adsorbate-free Ta(110), surface Ta atom (bonded to 10 Ta, and to Cl and Si of the adsorbate; 0.1 Å above the adsorbate-free surface's top heavy atom) beside the adsorbed product of the step SiH2Cl* → SiH2* + Cl* (earlier: SiH2Cl2 dissociates at its bond to Cl), coverage 0.81 per nm² / r2SCAN ΔSCF on r2SCAN+rVV10 geometries (remark: its lab check passed, but had no case like this; the product may have lower forms) / Ta 4f7/2 core-level binding energy relative to EF (calibrated against one experimental peak) 22.08 eV / ΔBE(Ta 4f7/2) vs. the substrate peak 0.51 eV / Ta 4f7/2 BE shift from the substrate line (initial-state part only) 0.57 eV / final-state (screening) contribution to the Ta 4f7/2 binding energy shift from the substrate line -0.06 eV
distorted cubic TaN(100) without adsorbates, surface Ta atom (bonded to 5 N, and to S of the adsorbate; 0.6 Å below the adsorbate-free surface's top heavy atom) beside intact adsorbed BuSH, coverage 0.65 per nm² / r2SCAN ΔSCF on r2SCAN+rVV10 geometries (remark: its lab check passed, but had no case like this; the thin slab distorts; the surface is metastable, as it has a lower form; the slab is probably too thin, so it may be 0.4 eV off; its calibration, in a metal, may not carry over) / Ta 4f7/2 core-level binding energy relative to EF (calibrated against one experimental peak) 23.83 eV